Simulation summary

## amorphous Ru60Mo15N25, melt-quenched
LDA on PBEsol geometries results
remark: a learned potential made the glass
density of states at the Fermi energy N(EF): 0.75 states/(eV atom)

## CoSi₂ in Fm-3m, Al randomly substituted for Si, 12.1 defects per 100 lattice sites, i.e. 18% of the Si sublattice
r²SCAN on PBEsol geometries results
DOS at EF: 0.47 states/(eV atom)

## TiSi₂ in Fddd, freestanding 1.24-nm-thick (111)-oriented thin film, a < b < c setting, 20 atomic layers, Si-terminated on both faces with the cut 0.28 Å above the next Si layer, ordered O adlayer of 4.4 atoms/nm² on the top face
RPBE on rescaled r²SCAN geometries results
remark: partly reconstructed from the ideal cut
Fermi-level DOS normalized per conductor atom: 0.491 states/(eV atom)

## Ru in P63/mmc, randomly placed W atoms on Ru sites, 3.1 per 100 lattice sites
DFT-PBEsol results
DOS at EF: 0.83 states/(eV atom)